Calculations on BCl3 adsorbate on the (0001) surface of α-quartz SiO2 with a geminal silanol coverage of 9.7 per nm² (coverage 0.70 per nm², intact) with r2SCAN+rVV10 (remark: this method missed its lab check) yield an electronic adsorption energy ΔE_ads, exothermic negative of -0.70 eV.